With r2SCAN, we obtain for La2CoO3F3 [#15] a cell volume per atom of 13 Å^3/atom.
Calculations on KNa2P [#225] with G0W0 with the Wannier-Mott model (from r²SCAN) yield a lowest zero-momentum exciton energy E_X (G0W0/BSE) of 2.28 eV.
Calculations on CdZnSiTe4 [I-4] with r2SCAN yield a cell volume per atom of 32 Å^3/atom.
With r2SCAN, we obtain for RbOH [#87] a computed direct gap E_g^dir of 4.78 eV.
Calculations on Sm2Mg3Os [P4/mmm] with PBEsol yield a formation energy per atom of -0.1 eV atom⁻¹.
With r²SCAN+U, we obtain for NaMnZr2F11 [#12] a D_calc of 3.53 g/cm³ and an energy above the convex hull of competing phases of 1 meV/atom.
Calculations on AlB2-type VB2 [P6/mmm] with the RPA on formation and cohesion (on PBE's orbitals) yield a ΔE_f^RPA of -0.72 eV atom⁻¹ and a RPA atomization energy per atom of 6.10 eV atom⁻¹. In the lab, it shows a formation enthalpy of -203.76 kJ/mol (298 K) and a cohesive energy of 6.43 eV per atom (hexagonal, atomization energy from thermochemical data at 298 K).
Calculations on CaMgAsH [#129] with DD-RSH-CAM with spin-orbit coupling yield a computed smallest vertical gap relative to the band gap E_g, both from DD-RSH-CAM of 0.53 eV.
With r2SCAN, we obtain for WBe3B2 [#191] a bulk modulus B of 231 GPa.
With r2SCAN, we obtain for CuV2O6 [#2] a D_calc of 3.93 g/cm³, an energy above the convex hull of competing phases of -10 meV/atom and a cohesive energy per atom of 5.49 eV atom⁻¹.
Calculations on pyrite-type SiP2 [Pa-3] with PBE yield a shear elastic modulus of 78 GPa and an E-modulus of 188 GPa.
Calculations on Ba5Lu2Hf5O18 [#4] with HSE06 yield a computed direct gap E_g^dir of 5.06 eV, a D_calc of 8.56 g/cm³ and an energy above the convex hull of competing phases of 43 meV/atom.
Calculations on YFe5Pt4 [Cmmm] with r2SCAN yield a max. atomic moment of 3.17 μ_B, a J_s of 1.27 T, an absolute value of the spin polarization at E_F of 59 % and an energy change from FM to the most stable non-FM ordering of 73 meV per magnetic atom.
With r2SCAN, we obtain for LiIr3 [#194] a magnetic moment of 0.3 Bohr magnetons per atom.
With r²SCAN+U, we obtain for GaV5O10 [P-1] a formation energy per atom of -2.5 eV atom⁻¹.
Calculations on Li4AgBiS4 [#166] with r²SCAN+rVV10 yield a cell volume per atom of 18 Å^3/atom.
With r²SCAN+U, we obtain for Li2NiGeO4 [#31] a max. atomic moment of 1.66 μ_B, a J_s of 0.00 T and an energy change from FM to the most stable non-FM ordering of -6 meV per magnetic atom.
With r²SCAN+U, we obtain for CdFeO3 [#167] a D_calc of 6.74 g/cm³, an energy above the convex hull of competing phases of 88 meV/atom and a N(E_F) of 0.05 per eV per atom.
Calculations on BaAl2Te4 [#125] with r2SCAN yield a formation energy per atom of -1.1 eV atom⁻¹.
With an optimally tuned hybrid with spin-orbit coupling, we obtain for HgAl2O4 [#12] a computed E_g of 5.0 eV.
With r2SCAN, we obtain for TlCrTe2 [P-3m1] a max. atomic moment of 3.27 μ_B, a J_s of 0.31 T, an absolute value of the spin polarization at E_F of 71 % and an energy change from FM to the most stable non-FM ordering of 0.0 meV per magnetic atom.
Calculations on Pb(IO3)2 [#15] with PBE yield a D_calc of 5.71 g/cm³ and a cohesive energy per atom of 3.24 eV atom⁻¹. Experiment gives Pb(IO3)2 (phase not stated) a density of 6.5 g/cm³.
Calculations on the (111) surface of perovskite-type YRh3B [Pm-3m] with r2SCAN yield a surface energy σ of 2.2 J/m².
Calculations on LuSbO4 [#13] with HSE06 yield a computed direct gap E_g^dir of 4.43 eV.